Compound & Symmetry & Case & Functional & Remark & Net moment [μB per atom] \\
\hline
PuRu & Pm-3m & +2.4% uniaxial strain along [110], other dimensions held & r2SCAN meta-GGA & doubtful & 2.13 \\
Mn$_{3}$N$_{2}$ & I4/mmm, tetragonal & - & DFT-LDA & not the ground state & 1.24 \\
TiVO$_{4}$ & Pmc2$_{1}$, orthorhombic & +0.75% biaxial strain in the (001) plane & HSE03 & - & 0.17 \\
Co$_{3}$CuAl$_{2}$ & P3m1, trigonal & at 3 GPa & DFT (PBEsol) & doubtful & 0.58 \\
Y$_{3}$TaCo$_{8}$ & R3m, rhombohedral & - & optB88-vdW & - & 0.00 \\
LaIrSbO$_{6}$ & P312, trigonal & - & HSE06 hybrid DFT & - & 0.11 \\
Fe$_{3}$As$_{2}$O$_{8}$ & P$\bar{1}$, triclinic & +1% biaxial strain in the (001) plane & DFT (PBEsol) & - & 0.92 \\
CmPd$_{3}$ & Pm$\bar{3}$m, cubic & - & rMS-RPBEl & - & 0.00 \\
Fe$_{5}$Co$_{6}$In & Immm, orthorhombic & +1.6% biaxial strain in the (001) plane & BEEF-vdW & - & 1.96 \\
MnB$_{2}$GeO$_{6}$ & R$\bar{3}$, rhombohedral & spins alternating (0001) planes & DFT (PBEsol) & - & 0.00 \\
Mn$_{5}$Fe$_{2}$Ni$_{7}$ & P4/mmm, tetragonal & +3.6% biaxial strain in the (001) plane & DFT (PBEsol) & - & 2.01 \\
Co$_{3}$Pt$_{2}$Fe$_{3}$ & R$\bar{3}$m, rhombohedral & - & DFT (PBEsol) & - & 1.81 \\
WVSTe$_{3}$ & P3m1, trigonal & on the lattice of WMoSTe3 & TASK & - & 0.17 \\
MnTiH$_{6}$ & R$\bar{3}$m, rhombohedral & - & r2SCAN meta-GGA & - & 0.29 \\
RbCo$_{3}$O$_{6}$ & C2/m, monoclinic & -1% biaxial strain in the (010) plane & HSE06 hybrid DFT & - & 0.20 \\
CsRbMgCrH$_{6}$ & P3m1, trigonal & spins alternating (0001) planes & HSEsol & - & 0.00 \\